crystal	space group	system	theory	shear modulus [GPa]	E-modulus [GPa]	measured
Hf6CN2	P-31m	-	r2SCAN meta-GGA	73	193	-
ordered PbZr0.75Ti0.25O3	Pm, No. 6	-	r2SCAN meta-GGA	52	138	-
Ta2BS	P6_3/mmc, No. 194	-	r2SCAN+rVV10	133	329	-
cubic strontium difluoride	-	without spin polarization	r2SCAN meta-GGA	36.8	94.9	SrF2 (Fm-3m): Young's modulus 89 GPa; SrF2 (fluorite, Fm-3m): shear modulus 34.91 GPa (295 K, Hill average of single-crystal constants, ultrasonic pulse)
caesium iodate	R3m, No. 160	-	r2SCAN meta-GGA	14	36	-
ZrNb3C4	Pm-3m, No. 221	-	r2SCAN meta-GGA	207	502	-
BiSc2O2	I4/mmm, No. 139	-	r2SCAN meta-GGA	36	94	-
YTe2S	Cmcm	-	r2SCAN+rVV10	27	70	-